Formula, Space group, System, Method, Result
YCuSnSe2S, "Cc, no. 9", biaxially strained by +2.4% in the (100) plane, evGW@r²SCAN, theoretical band gap 1.91 eV
Mg2Rh, "C2/c, no. 15", -, PET-OMAD-S (machine-learned potential), lowest optical phonon at the zone centre (negative if imaginary) 80.78 cm⁻¹
BaRhCoP2, "I-4m2, no. 119", -, DFT (r2SCAN), lowest optical phonon at the zone centre (negative if imaginary) 88.70 cm⁻¹
Nb2MoO8, "P1, no. 1", -, DFT (LDA), mean electron effective mass 0.75 m_e